Calculated properties

With r2SCAN meta-GGA, we obtain for tetragonal Mg4TaPt5 (P4/mmm) an unscreened free-electron (Drude) plasma energy of 5.71 eV, a smallest principal Drude plasma energy ħω_p of 5.39 eV, a lowest plasmon energy of 14.83 eV, a −ε′/ε″ (633 nm) of 0.53, a solar absorptance α_s (opaque) of 32 % and a daylight transmittance of a 10 nm film of 27 %.

With r2SCAN meta-GGA, we obtain for monoclinic Pd4AuIn (C2/m) an unscreened free-electron (Drude) plasma energy of 6.10 eV, a smallest principal Drude plasma energy ħω_p of 5.88 eV, a −ε′/ε″ (633 nm) of 0.47, a solar absorptance α_s (opaque) of 35 %, a daylight transmittance of a 10 nm film of 30 % and an energy width ΔE of the hyperbolic window of 0.00 eV.

Calculations on rhombohedral Ca2LaAg2Al7 (R-3m) with r2SCAN meta-GGA yield an unscreened free-electron (Drude) plasma energy of 4.16 eV, a smallest principal Drude plasma energy ħω_p of 3.26 eV, a lowest plasmon energy of 12.99 eV, a −ε′/ε″ (633 nm) of 0.18, a solar absorptance α_s (opaque) of 37 % and a daylight transmittance of a 10 nm film of 20 %.

Calculations on hexagonal TiRhPd (P6_3/mmc) with r2SCAN meta-GGA yield an unscreened free-electron (Drude) plasma energy of 3.98 eV, a smallest principal Drude plasma energy ħω_p of 3.93 eV, a lowest plasmon energy of 9.83 eV, a solar absorptance α_s (opaque) of 41 %, a daylight transmittance of a 10 nm film of 10 % and an energy width ΔE of the hyperbolic window of 0.00 eV.

With r2SCAN meta-GGA, we obtain for Ba2RhIn (Amm2) an unscreened free-electron (Drude) plasma energy of 2.48 eV, a smallest principal Drude plasma energy ħω_p of 1.53 eV, a lowest plasmon energy of 8.36 eV, a −ε′/ε″ (633 nm) of 0.10, a solar absorptance α_s (opaque) of 46 % and a daylight transmittance of a 10 nm film of 35 %.

Calculations on cubic Mg3Sb (Pm-3m) with r2SCAN meta-GGA yield an unscreened free-electron (Drude) plasma energy of 6.63 eV, a lowest plasmon energy of 13.05 eV, a −ε′/ε″ (633 nm) of 1.0, a solar absorptance α_s (opaque) of 31 %, a daylight transmittance of a 10 nm film of 29 % and an average interband contribution to Im(ε) in the 800–2500 nm range of 34.

With r2SCAN meta-GGA, we obtain for orthorhombic Ti2TaSn (Cmcm) an unscreened free-electron (Drude) plasma energy of 3.05 eV, a smallest principal Drude plasma energy ħω_p of 2.79 eV, a lowest plasmon energy of 18.35 eV, a solar absorptance α_s (opaque) of 45 %, a daylight transmittance of a 10 nm film of 24 % and an energy width ΔE of the hyperbolic window of 0.00 eV.

With r2SCAN meta-GGA, we obtain for Cu2HfSi (Cmcm) an unscreened free-electron (Drude) plasma energy of 3.54 eV, a smallest principal Drude plasma energy ħω_p of 3.11 eV, a lowest plasmon energy of 17.98 eV, a solar absorptance α_s (opaque) of 47 %, a daylight transmittance of a 10 nm film of 22 % and an energy width ΔE of the hyperbolic window of 0.00 eV.

Calculations on monoclinic PdSbAs2 (C2/m) with r2SCAN meta-GGA yield an unscreened free-electron (Drude) plasma energy of 6.21 eV, a smallest principal Drude plasma energy ħω_p of 5.47 eV, a lowest plasmon energy of 17.56 eV, a −ε′/ε″ (633 nm) of 0.34, a solar absorptance α_s (opaque) of 35 % and a daylight transmittance of a 10 nm film of 21 %.

Calculations on orthorhombic Ag3Au4Ga (Immm) with r2SCAN meta-GGA yield an unscreened free-electron (Drude) plasma energy of 7.41 eV, a smallest principal Drude plasma energy ħω_p of 7.01 eV, a −ε′/ε″ (633 nm) of 2.2, a solar absorptance α_s (opaque) of 21 %, a daylight transmittance of a 10 nm film of 43 % and an energy width ΔE of the hyperbolic window of 0.00 eV.

Calculations on orthorhombic LaRh3GeB (Cmcm) with r2SCAN meta-GGA yield an unscreened free-electron (Drude) plasma energy of 2.53 eV, a smallest principal Drude plasma energy ħω_p of 2.12 eV, a lowest plasmon energy of 11.68 eV, a solar absorptance α_s (opaque) of 49 %, a daylight transmittance of a 10 nm film of 26 % and an energy width ΔE of the hyperbolic window of 0.00 eV.

Calculations on tetragonal Ca2ScPt4Si3 (P-4m2) with r2SCAN meta-GGA yield an unscreened free-electron (Drude) plasma energy of 3.60 eV, a smallest principal Drude plasma energy ħω_p of 2.73 eV, a lowest plasmon energy of 15.31 eV, a −ε′/ε″ (633 nm) of 0.27, a solar absorptance α_s (opaque) of 43 % and a daylight transmittance of a 10 nm film of 40 %.